Computed values

According to r2SCAN+U, Na3Mn2SbO6 (space group C2/m) has a gap slope with pressure of 19.6 meV/GPa, a calculated gap slope with log volume of -1.95 eV, a calculated least direct gap slope with log volume of -1.96 eV, a log moment slope with log volume of 0.07 and a hydrostatic bulk modulus of 99.2 GPa. At the r²SCAN level, CaHfSi2O7 (space group C2) shows a gap slope with pressure of 29.2 meV/GPa, a calculated gap slope with log volume of -4.35 eV, a calculated least direct gap slope with log volume of -4.35 eV and a hydrostatic bulk modulus of 149 GPa. According to r2SCAN+rVV10, C9H10N4S2 (space group P-1) has a gap slope with pressure of -88.2 meV/GPa, a calculated gap slope with log volume of 0.96 eV, a calculated least direct gap slope with log volume of 0.81 eV and a hydrostatic bulk modulus of 10.8 GPa. At the r2SCAN+rVV10 level, Ag2GeTeS2 (space group Imm2) shows a gap slope with pressure of 28.6 meV/GPa, a calculated gap slope with log volume of -1.62 eV, a calculated least direct gap slope with log volume of -1.62 eV and a hydrostatic bulk modulus of 56.7 GPa. According to r²SCAN, Tl3InF6 (space group Fm-3m) has a gap slope with pressure of -118 meV/GPa, a calculated gap slope with log volume of 4.85 eV, a calculated least direct gap slope with log volume of 5.11 eV and a hydrostatic bulk modulus of 41.1 GPa. At the r²SCAN level, Mg6GeO8 (space group Fm-3m) shows a gap slope with pressure of 44.2 meV/GPa, a calculated gap slope with log volume of -6.69 eV, a calculated least direct gap slope with log volume of -6.69 eV and a hydrostatic bulk modulus of 151 GPa. At the r2SCAN+rVV10 level, S2Br2 (space group Aea2) shows a gap slope with pressure of -204 meV/GPa, a calculated gap slope with log volume of 2.04 eV, a calculated least direct gap slope with log volume of 1.31 eV and a hydrostatic bulk modulus of 10.0 GPa. At the r²SCAN level, La2CuScS5 (space group Pnma) shows a gap slope with pressure of -17.5 meV/GPa, a calculated gap slope with log volume of 1.44 eV, a calculated least direct gap slope with log volume of 1.44 eV and a hydrostatic bulk modulus of 82.3 GPa. According to r2SCAN+U, CaCoTeO6 (space group Cc) has a gap slope with pressure of -12.8 meV/GPa, a calculated gap slope with log volume of 1.38 eV, a calculated least direct gap slope with log volume of 1.15 eV, a log moment slope with log volume of 0.63 and a hydrostatic bulk modulus of 108 GPa. According to r2SCAN+rVV10, BaSrMgTe3 (space group Pnma) has a gap slope with pressure of -74.8 meV/GPa, a calculated gap slope with log volume of 2.45 eV, a calculated least direct gap slope with log volume of 2.45 eV and a hydrostatic bulk modulus of 32.7 GPa. At the r²SCAN level, Sr2OsH6 (space group Fm-3m) shows a gap slope with pressure of 17.4 meV/GPa, a calculated gap slope with log volume of -0.94 eV, a calculated least direct gap slope with log volume of -1.63 eV and a hydrostatic bulk modulus of 54.3 GPa. According to r²SCAN, KC3O4N3 (space group C2/m) has a gap slope with pressure of -112 meV/GPa, a calculated gap slope with log volume of 1.71 eV, a calculated least direct gap slope with log volume of 1.19 eV and a hydrostatic bulk modulus of 15.2 GPa.